DFT results

formula, space group, case, functional, result
hexagonal CoRu₃, #187, -, r²SCAN+DMFT at 600 K with a fixed double counting, change in resistivity ρ on lowering the assumed scattering rate from Γ to Γ/10 76 %
cubic TaMnCo₆, #225, "double counting: fixed, bands: r2scan, kelvin: 600", r²SCAN+DMFT at 600 K with a fixed double counting, "change in resistivity ρ on lowering the assumed scattering rate from Γ to Γ/10 44 %; paramagnetic PF (DMFT, 600 K) 4.0 μW/(cm K²); paramagnetic DMFT electronic thermal conductivity at 600 K 26.6 W/mK"
tetragonal La₄Ni₃O₁₀ (La4310), #139, -, r²SCAN+DMFT at 600 K, "change in resistivity ρ on lowering the assumed scattering rate from Γ to Γ/10 19 %; paramagnetic DMFT electronic thermal conductivity at 600 K 2.7 W/mK; paramagnetic PF (DMFT, 600 K) 0.7 μW/(cm K²)"
trigonal Fe₃CoSi₄, #143, "double counting: fixed, bands: r2scan, kelvin: 600", r²SCAN+DMFT at 600 K with a fixed double counting, change in resistivity ρ on lowering the assumed scattering rate from Γ to Γ/10 35 %; paramagnetic DMFT electronic thermal conductivity at 600 K 3.2 W/mK
Mg2MnPd3Te3, Imm2, "double counting: fixed, bands: r2scan, kelvin: 600", r²SCAN+DMFT at 600 K with no U on the anions and a fixed double counting, change in resistivity ρ on lowering the assumed scattering rate from Γ to Γ/10 65 %
Ni2O3, R-3c, "double counting: following, bands: r2scan, kelvin: 600", r²SCAN+DMFT at 600 K, change in resistivity ρ on lowering the assumed scattering rate from Γ to Γ/10 19 %; paramagnetic DMFT electronic thermal conductivity at 600 K 8.7 W/mK
hexagonal BaMn₃, #194, "double counting: fixed, bands: r2scan, kelvin: 600", r²SCAN+DMFT at 600 K with a fixed double counting, "change in resistivity ρ on lowering the assumed scattering rate from Γ to Γ/10 2 %; paramagnetic PF (DMFT, 600 K) 0.1 μW/(cm K²); paramagnetic DMFT electronic thermal conductivity at 600 K 6.2 W/mK"
monoclinic SrLaRhRuO₆, #6, "double counting: following, bands: r2scan, kelvin: 600", r²SCAN+DMFT at 600 K, "change in resistivity ρ on lowering the assumed scattering rate from Γ to Γ/10 11 %; paramagnetic PF (DMFT, 600 K) 0.0 μW/(cm K²); paramagnetic DMFT electronic thermal conductivity at 600 K 0.2 W/mK"
orthorhombic SrLaRu₂O₆, #31, "double counting: following, bands: r2scan, kelvin: 600", r²SCAN+DMFT at 600 K, change in resistivity ρ on lowering the assumed scattering rate from Γ to Γ/10 33 %; paramagnetic DMFT electronic thermal conductivity at 600 K 4.6 W/mK
tetragonal CoTe (cobalt(II) telluride), #129, "double counting: fixed, bands: r2scan, kelvin: 600", r²SCAN+DMFT at 600 K with a fixed double counting, change in resistivity ρ on lowering the assumed scattering rate from Γ to Γ/10 78 %
cubic MnFe, #221, "double counting: fixed, bands: r2scan, kelvin: 600", r²SCAN+DMFT at 600 K with a fixed double counting, "change in resistivity ρ on lowering the assumed scattering rate from Γ to Γ/10 5 %; paramagnetic PF (DMFT, 600 K) 0.0 μW/(cm K²); paramagnetic DMFT electronic thermal conductivity at 600 K 15.0 W/mK"
trigonal K₃BaMn₆Ga₂As₈, #164, "double counting: fixed, bands: r2scan, kelvin: 600", r²SCAN+DMFT at 600 K with a fixed double counting, "change in resistivity ρ on lowering the assumed scattering rate from Γ to Γ/10 4 %; paramagnetic PF (DMFT, 600 K) 3.3 μW/(cm K²); paramagnetic DMFT electronic thermal conductivity at 600 K 1.0 W/mK"